First-principles data

LiAgZn4Al2O8 (20-1) (space group P21, monoclinic) was studied in r2SCAN meta-GGA, where its surface energy equals 0.92 J/m².
Within r²SCAN+rVV10, the (0001) surface of DyAl3C3 (space group R3m) (remark: may be polar) is found to have a surface energy of 1.83 J/m².
Within r²SCAN, harmonic, Ba3In2O6 (space group R-3c, rhombohedral) is found to have a frequency of the lowest-lying optic mode at the Brillouin-zone centre (r²SCAN, imaginary taken as negative) of 78 cm⁻¹, a maximum Γ-point phonon frequency ω_max (r²SCAN, no non-analytic term correction) of 556 cm⁻¹, a minimum r2SCAN phonon frequency at cell-doubling zone-boundary points (negative if imaginary) of 53 cm⁻¹, a largest-magnitude imaginary frequency in the r2SCAN phonon spectrum (shown as negative, 0 if none) of 0 cm⁻¹, a max. phonon freq. (r2SCAN) of 566 cm⁻¹ and a ⟨ωph⟩ (r2SCAN) of 240 cm⁻¹.
Bi2OTeS (space group P4/nmm, tetragonal) was studied in HSE06 hybrid DFT, where its calculated VBM–CBM gap equals 0.48 eV.